DFT results

Within HSE06, the (001) surface of La3PAs2 (Immm) (12.9 Å film) is found to have a theoretical band gap of 0.15 eV.
Within HISS, the (10-10) surface of Co2AuCuSn4 (P-3m1) (3.5 Å film) is found to have a theoretical band gap of 0.00 eV.
monoclinic Au4Ag3CdIn (Cm, monoclinic) was studied in PBEsol, where its theoretical band gap equals 0.00 eV.
Within HSE06, orthorhombic BaGeAsP (I2_12_12_1, orthorhombic) is found to have a theoretical band gap of 0.83 eV.
Within HSE06, orthorhombic CSiGe2 (Pmn2_1, orthorhombic) is found to have a theoretical band gap of 0.00 eV.
rhombohedral Zr2VCu3 (R-3m, rhombohedral) was studied in LAK, where its theoretical band gap equals 0.00 eV.
The (100) surface of YFe2Ge2 (I4/mmm) (3.9 Å film) was studied in r2SCAN, where its theoretical band gap equals 0.00 eV. When bulk YFe2Ge2 (ThCr2Si2 type, I4/mmm) is measured, the band gap is 0 eV (a metal, no gap).
A (101)-oriented surface of tetragonal Hf4FePt (P4/mcc, tetragonal) (8.3 Å thick) was studied in HSE06, where its theoretical band gap equals 0.00 eV.